Calculated properties

Formula	Space group	System	Theory	Remark	Result
an isolated pair of neutral Be and I atoms	-	lowest electronic state found, positive if the I end is positive	scalar-relativistic r²SCAN	the basis may hold a barely bound electron too tightly	dipole at 0.3 Å internuclear separation -3.02 D
gaseous AlMe2(SiMe3)	-	name: dimethyl(trimethylsilyl)aluminium	ωB97X-D3(BJ)	-	aluminum–carbon distance (centre to ligand) 1.962 Å; Al–Si interatomic distance 2.454 Å; C-Al-C bond angle 117 degrees; smallest C–Al–Si bond angle 121 degrees; max. bond angle C-Al-Si 122 degrees
gas-phase reaction MoCpH(CO)3 + NH3 → MoH(NH2)(CO)3 + CpH	-	-	r²SCAN-D4//PBE0-D3(BJ)	not checked against measurements; the saddle lies below the separated products; the barrier from the reactants' complex may be much higher	ΔH‡ (298 K), one step, relative to separated reactants 169.2 kJ mol⁻¹
4H-SiC	P63mc	interstitial Mo, net spin 1 μB at charge +1 and 0 μB at charge 0	HISS	such values missed their lab check	vertical optical emission energy, conduction band to defect, charge +1 before capture 0.95 eV; optical ionization energy (vertical) for electron detrapping from charge 0 1.75 eV; vertical emission energy for radiative hole capture at charge state 0 1.93 eV; vertical photoionization energy for hole emission from charge state +1 2.73 eV
monoclinic (P21/c) ZrO2 with Si on 3.12% of the cation sites and uncompensated vacancies on 3.12% of the O sites	-	stress-free, one quasi-random Zr31SiO62 cell	r2SCAN meta-GGA	not checked against measurements	minimum pseudocubic lattice parameter 5.160 Å; length of the middle pseudocubic axis 5.200 Å; pseudocubic long-axis length 5.338 Å
gas-phase dissociative ionization e⁻ + HfCl(NMe2)3 → Hf(NMe2)3⁺ + Cl + 2 e⁻	-	-	ωB97M-V//ωB97X-D3(BJ)	not checked against measurements	thermochemical threshold at 0 K 10.97 eV
V_O in a-In-Ga-Zn-O (In:Ga:Zn = 2:1:3)	-	EF = E_CBM, μ = ½E(O2)	HISS	a learned potential made the glass; not checked against measurements	standard deviation across samples of the minimum formation energy plus long-range diffusion barrier, charge +2 0.43 eV
wurtzite-structure (B4) CoO(0001) with 5.7 bridging OH per nm², standing in for the native oxide of cobalt	-	reaction OH* + aniline → NHPh* + H2O, surface cell area 1.40 nm²	r²SCAN+rVV10	this method missed its lab check on barriers; includes a rearrangement of the surface	ΔE‡ (from the adsorbed state) 0.69 eV